First-principles data

oxygen vacancy (V_O) in amorphous indium gallium zinc oxide with In:Ga:Zn = 1:3:6, S6 (154-atom structural model) by r²SCAN + transition-state theory (remark: a learned potential made the glass; not checked against measurements; corrected for the glass's own relaxation) => log10 D (cm²/s) at 100 °C, q = +2 -21.6, log10 D (cm²/s) at 200 °C, q = +2 -17.7, log10 D (cm²/s) at 300 °C, q = +2 -15.1, log10 D (cm²/s) at 400 °C, q = +2 -13.3
H at an interstitial site in low-density amorphous InGaZnO4, ρ = 5.24 g cm⁻³, S4 (168-atom structural model) by HISS + transition-state theory with r²SCAN prefactors (remark: a learned potential made the glass; the activation energy is too high, to judge by measurements; the highest saddle's energy is only estimated) => log10 D (cm²/s) at 100 °C, q = +1 -20.6, log10 D (cm²/s) at 200 °C, q = +1 -16.9, log10 D (cm²/s) at 300 °C, q = +1 -14.4, log10 D (cm²/s) at 400 °C, q = +1 -12.7
oxygen vacancy (V_O) in amorphous indium gallium zinc oxide with In:Ga:Zn = 3:2:1, S2 (174-atom structural model) by HSE06 + transition-state theory with r²SCAN prefactors (remark: a learned potential made the glass; not checked against measurements; the highest saddle's energy is only estimated; corrected for the glass's own relaxation) => log10 defect diffusivity (cm²/s), 100 °C, E_F at conduction band minimum, trapping at q = 0 -20.7, log10 defect diffusivity (cm²/s), 200 °C, E_F at conduction band minimum, trapping at q = 0 -16.3, log10 defect diffusivity (cm²/s), 300 °C, E_F at conduction band minimum, trapping at q = 0 -13.5, log10 defect diffusivity (cm²/s), 400 °C, E_F at conduction band minimum, trapping at q = 0 -11.6
H at an interstitial site in amorphous In-Ga-Zn oxide (In:Ga:Zn = 1:4:1 at. ratio), S4 (174-atom structural model) by HISS + transition-state theory with r²SCAN prefactors (remark: a learned potential made the glass; the activation energy is too high, to judge by measurements) => log10 defect diffusivity (cm²/s), 100 °C, E_F at conduction band minimum, trapping at q = -1 -24.4, log10 defect diffusivity (cm²/s), 200 °C, E_F at conduction band minimum, trapping at q = -1 -19.8, log10 defect diffusivity (cm²/s), 300 °C, E_F at conduction band minimum, trapping at q = -1 -16.8, log10 defect diffusivity (cm²/s), 400 °C, E_F at conduction band minimum, trapping at q = -1 -14.6
H at an interstitial site in amorphous In-Ga-Zn oxide (In:Ga:Zn = 3:1:2 at. ratio), average of all samples by HSE06 (relaxed in HSE06) + transition-state theory with r²SCAN prefactors (remark: a learned potential made the glass; the activation energy is too high, to judge by measurements) => log10 D (cm²/s) at 100 °C, q = +1 -18.0, log10 D (cm²/s) at 200 °C, q = +1 -14.5, log10 D (cm²/s) at 300 °C, q = +1 -12.2, log10 D (cm²/s) at 400 °C, q = +1 -10.6
H at an interstitial site in amorphous In-Ga-Zn oxide (In:Ga:Zn = 2:2:1 at. ratio), S2 (168-atom structural model) by HISS + transition-state theory with r²SCAN prefactors (remark: a learned potential made the glass; the activation energy is too high, to judge by measurements) => log10 D (cm²/s) at 100 °C, q = +1 -24.1, log10 D (cm²/s) at 200 °C, q = +1 -19.0, log10 D (cm²/s) at 300 °C, q = +1 -15.7, log10 D (cm²/s) at 400 °C, q = +1 -13.4
H_i in a-In-Ga-O (In:Ga = 2:1), S4 (180-atom structural model) by HISS + transition-state theory with r²SCAN prefactors (remark: a learned potential made the glass; the activation energy is too high, to judge by measurements) => log10 D (cm²/s) at 100 °C, q = +1 -18.0, log10 D (cm²/s) at 200 °C, q = +1 -14.5, log10 D (cm²/s) at 300 °C, q = +1 -12.3, log10 D (cm²/s) at 400 °C, q = +1 -10.7
H at an interstitial site in amorphous In-Ga-Zn oxide (In:Ga:Zn = 2:3:1 at. ratio), average of all samples by r²SCAN + transition-state theory (remark: a learned potential made the glass; the activation energy is too high, to judge by measurements) => log10 defect diffusivity (cm²/s), 100 °C, E_F at conduction band minimum, trapping at q = -1 -19.4, log10 defect diffusivity (cm²/s), 200 °C, E_F at conduction band minimum, trapping at q = -1 -15.6, log10 defect diffusivity (cm²/s), 300 °C, E_F at conduction band minimum, trapping at q = -1 -13.2, log10 defect diffusivity (cm²/s), 400 °C, E_F at conduction band minimum, trapping at q = -1 -11.5